Calculated properties

Ga$_{4}$Bi$_{3}$Sb (P$\bar{4}$3m, No. 215)
functional: r2SCAN+rVV10
mass density: 6.94 g/cc
E$_{hull}$ (compound itself excluded from the hull): 8 meV per atom
E$_{coh}$: 2.86 eV per atom
N(E$_{F}$): 0.02 per eV per atom

SrNi2O4 (P21/m)
functional: r2SCAN+U
mass density: 5.44 g/cc
E$_{hull}$ (compound itself excluded from the hull): 33 meV per atom